Calculated properties

amorphous indium gallium zinc oxide with an atomic ratio of In:Ga:Zn = 4:1:1, In atom (with a share of the trapped electrons; neighbours O at 2.12, 2.25, 2.27 and 2.64 Å; nearest metal In at 3.19 Å; 2.48 Å from the defect) at interstitial H (charge -1; as a hydroxyl; nearest metals In at 2.5 Å, Zn at 2.6 Å, In at 2.7 Å, In at 2.7 Å and In at 3.0 Å) by HSE06 ΔSCF on r2SCAN geometries (remark: not checked against measurements; a learned potential made the glass; it may ionize in a larger cell; metals trap two of the electrons, and in HSE06 such forms are almost never as stable as charge +1; without the cell's charged background, about 0.2 eV higher per unit of positive charge) -> XPS chemical shift ΔEb of the In 3d level relative to its mean in the defect-free film -0.84 eV
aqueous [Al(C3H2O4)(H2O)4]⁺, octahedral, singlet, ligand bound by 2 carboxyl O; ligand, in any protonation state: malonate by ωB97M-V/SMD//B3LYP-D4 with no outer waters -> E_HOMO -10.139 eV, orbital energy of the possibly diffuse LUMO 0.393 eV, solvation energy ΔE_solv in implicit solvent -521.3 kJ mol⁻¹, dipole moment about the center of mass 23.25 D
first intermediate in the aqueous cleavage of the Ge-O bond of Ge(OH)3-OSi(OH)3 (a cluster model of SiGe's oxide) by H2O2 (keeping its O-O bond), 3 further explicit waters, etchant at 1 mol/L, associative path; at this point: adduct by B3LYP-D4/C-PCM -> interatomic distance r(Ge-O) for the bond to the departing group 1.815 Å
gas-phase ion-pair formation e⁻ + Mo(acac) → Mo⁺ + acac⁻ + e⁻, acac: acetylacetonato by B2GP-PLYP-D3(BJ)//ωB97X-D3(BJ) (remark: not checked against measurements; a ground state's spin is unsure) -> 0 K thermochemical threshold energy 7.46 eV
amorphous indium gallium oxide with an atomic In:Ga ratio of 2:1, In atom (neighbours O at 2.08, 2.12, 2.17, 2.21 and 2.42 Å; nearest metal In at 3.18 Å; 2.01 Å from the defect) at an O vacancy (charge +1; the missing O was bonded to 2 In and 1 Ga; nearest metals Ga at 1.9 Å, In at 2.0 Å, In at 2.7 Å, In at 3.3 Å and In at 3.5 Å) by HSE06 on r2SCAN geometries (remark: a learned potential made the glass; it may ionize in a larger cell; this form is never the stable one in HSE06) -> s-channel spin population in the atom's projector augmented-wave sphere 0.039 electrons, atomic p spin population (PAW sphere) 0.034 electrons, atomic d spin population ρd within the PAW radius 0.010 electrons
adsorbed XeF₂ on β-Ga₂O₃(010) after fluorination to 2.9 terminal plus 8.7 bridging F per nm², coverage 0.73 per nm², intact by r2SCAN+rVV10 (remark: the surface is metastable, as it has a lower form) -> E_def(surface) 0.40 eV, molecular deformation energy on adsorption 0.21 eV, interaction energy (E_int) of the distorted fragments, adsorbate and surface -1.88 eV, dispersion component of the adsorption energy from the nonlocal correlation functional -0.24 eV, adsorption ΔZPE 0.03 eV, ω_max of the adsorbate (harmonic) 587 cm⁻¹
rock-salt polymorph of MgO, (111) film clamped to the lattice of TiN, space group R-3m, pseudocubic axes a ≤ b ≤ c, single domain at 0 K and fixed strain by r2SCAN+rVV10 with PBEsol's Born charges and ε∞ (remark: not checked against measurements; functionals give different space groups; r2SCAN+rVV10 misses the rise in permittivity seen in real (Be,Mg)O films) -> orientationally averaged static dielectric constant 9.87, out-of-plane static dielectric constant 9.84, a-axis static dielectric constant 9.87, static permittivity in the b direction 9.87, static permittivity εc 9.87
non-crystalline InGaZnO₄ formed by cooling at 270 kelvin per picosecond, In atom (bonded to 4 O; 3.42 Å from the defect) at interstitial H (charge +1; as a hydroxyl; nearest metals Zn at 2.4 Å, Zn at 2.5 Å, Ga at 2.6 Å, In at 2.8 Å and Zn at 2.8 Å) by r²SCAN (remark: such values missed their lab check, which had only other elements; a learned potential made the glass; includes a lasting rearrangement of the glass) -> C_Q (e²qQ/h) of ¹¹⁵In 149 MHz, asymmetry parameter η of the electric field gradient tensor 0.38
butanal adsorbed on amorphous Si3N4 with 4.3 NH2 and 4.3 NH per nm², coverage 0.86 per nm², intact by r2SCAN+rVV10 (remark: one small patch, and a learned potential made the glass; the surface is metastable, as it has a lower form; at best metastable, as a reacted form is lower in r2SCAN+rVV10) -> shortest O-Si bond length between adsorbate and surface 1.76 Å, shortest C-N bond length between adsorbate and surface 1.53 Å, largest change in C–O bond distance upon adsorption 0.186 Å, largest adsorption-induced change in C-C bond length 0.019 Å, largest change in C–H bond distance upon adsorption -0.015 Å
adsorbate-free Cu(111) surface, ordered monolayer of the phosphonic acid C10H6F17O3P (R-PO(OH)2 → RPO3H* + ½ H2, R = 1H,1H,2H,2H-perfluorodecyl), 3.04 molecules per nm², 1 per cell by rev-vdW-DF2 (remark: this kind of calculation missed its lab check; such changes were mostly too negative) -> work function change upon coating 0.15 eV
protolytic ligand substitution of IrF₆(g) with CH₃CH(CH₃)OH(g) that produces Ir(CH₃CH(CH₃)O)F₅(g) and releases HF(g) by ωB97X-D3(BJ) -> activation entropy at 298 K and 1 bar (from separated reactants, quartet path) -135.7 J/(mol K), zero-point contribution to the activation enthalpy (from separated reactants, quartet path) -7.8 kJ/mol
reaction Mo(s) + MoO2Br2(g) → MoBr2(s) + MoO2(s) by rev-vdW-DF2 (remark: this method missed its lab check, putting depositions too far uphill) -> reaction energy (electronic) -2.51 eV, Gibbs reaction energy at 200 °C, all gases at 1 bar each -1.32 eV, Gibbs reaction energy at 300 °C, all gases at 1 bar each -1.08 eV, Gibbs reaction energy at 400 °C, all gases at 1 bar each -0.85 eV
4-layer stack of H-MoTe2 in AbA CaC BcB CbC stacking, sites lettered from the bottom, anions in capitals by optB86b-vdW (remark: not checked against measurements) -> calculated energy gap 0.83 eV
gas-phase reaction In(acnac) → In + acnac, acnac: 4-methylamino-3-penten-2-onato by r2SCAN-D4//PBE0-D3(BJ) (remark: not checked against measurements; spin-orbit coupling is treated only roughly) -> BDE_298 342.3 kJ mol⁻¹
an O vacancy in amorphous In-Ga-Zn oxide (In:Ga:Zn = 10:1:1), 177-atom sample no. 4 by HISS + transition-state theory with r2SCAN prefactors (remark: a learned potential made the glass; not checked against measurements; a lower path may be missing) -> activation energy for defect diffusion (charge +2, 100–400 °C) 1.33 eV, log10 of the frequency factor D0 for diffusion in cm²/s, charge +2, 100–400 °C -1.9
gas-phase reaction SiCl3(CH2CH2CH3) + Si(O)(OSiH3)3 → SiCl3(CHCH2CH3) + Si(OH)(OSiH3)3, second reactant: a molecular model of a non-bridging oxygen, which is an Si-O radical; surface modeled: silica by ωB97M-V//ωB97X-D3(BJ) (remark: not checked against measurements) -> heat of reaction ΔH at 298 K -97.6 kJ mol⁻¹, Gibbs free energy change for the reaction at 100 °C and 1 bar -101.3 kJ mol⁻¹, Gibbs free energy change for the reaction at 200 °C and 1 bar -102.8 kJ mol⁻¹, Gibbs free energy change for the reaction at 300 °C and 1 bar -104.5 kJ mol⁻¹, Gibbs free energy change for the reaction at 400 °C and 1 bar -106.3 kJ mol⁻¹
MoF₆(a) → MoF₅(a) + F(a) on the Mo(321) facet by harmonic transition-state theory on RPBE//rev-vdW-DF2 (remark: it probably has a faster way to split; no saddle, as the path falls straight to the products; a reactant or product has no intact minimum; further bonds break past the saddle) -> 300 °C reverse rate constant per site at unit coverages, log10(k/s⁻¹) -7.0
single W adatom on free-standing pristine monolayer 1H-WSe₂ under 4% biaxial tensile strain, at the transition state for passing through by r2SCAN+rVV10 (remark: the spin state depends on the k-mesh; the top is a crossing of two electronic states) -> m_Hirshfeld(W) 3.18 μB, total magnetization 4 μB
adsorbate-free Rh(111) surface, ordered monolayer of the thiol C8H18S (R-SH → RS* + ½ H2, R = octyl) by r2SCAN+rVV10 on rev-vdW-DF2 geometries (remark: not checked against measurements; a small difference, which magnifies errors) -> reaction energy per additional molecule as coverage goes from 4.02 to 4.60 nm⁻² (negative if favourable) -2.2 eV, reaction energy per additional molecule as coverage goes from 4.60 to 5.36 nm⁻² (negative if favourable) -1.6 eV
amorphous Si₂N₂O functionalized with NH₂ at 1.7/nm², OH at 3.4/nm² and NH at 3.4/nm², MoO2Cl2 adsorbed on a full inhibitor layer of (dimethylamino)trimethylsilane (bound by SiMe3(NMe2) + H* → SiC3H9* + C2H7N; 2.5 per nm²), less one molecule per cell,, 1.18 nm² cell by transition-state theory on optB88-vdW//r2SCAN+rVV10 (remark: not checked against measurements; one patch of a glass that a learned potential made; the slab has a lower form; with estimated vibrations) -> Arrhenius Ea for molecular desorption at 400 °C 1.10 eV, log10 k_des (k_des in s⁻¹) for desorption of the intact molecule at 250 °C 8.2, log10 k_des (k_des in s⁻¹) for desorption of the intact molecule at 400 °C 10.6, log10 k_des (k_des in s⁻¹) for desorption of the intact molecule at 550 °C 12.1
AlN(10-10) with NH₂ and H coadsorbed one per site on all first-layer Al and N atoms respectively, band of the rock of NH2 bonded to Al (6 modes per cell), 0.9 nm² cell by rev-vdW-DF2 (remark: not checked against measurements) -> IIR per cell (E ⊥ surface) 59 km/mol
amorphous indium gallium zinc oxide with an atomic ratio of In:Ga:Zn = 1:2:1, Ga atom (bonded to 4 O; 3.29 Å from the defect) at an O vacancy holding two H (charge 0; as two H on metals; the missing O was bonded to 1 In, 2 Ga and 1 Zn; nearest metals Ga at 1.8 Å, Ga at 2.1 Å, In at 2.1 Å, Zn at 2.6 Å and Zn at 3.6 Å) by r²SCAN (remark: such values missed their lab check; a learned potential made the glass) -> ⁷¹Ga C_Q 18.1 MHz, asymmetry parameter η of the electric field gradient tensor 0.73
reaction SiH₂(CO)(g) → SiH(CO)(g) + H(g) by r2SCAN-D4//ωB97X-D3(BJ) (remark: not checked against measurements) -> bond dissociation energy at 0 K 2.84 eV
monoclinic HfO₂ [P2₁/c], H–H defect pair (Hᵢ–Hᵢ), charge 0, C1 symmetry, atom: one of the defect's two H, with 1 H and 1 Hf as neighbours by r²SCAN -> valence angle ∠(H–H–Hf) 75 °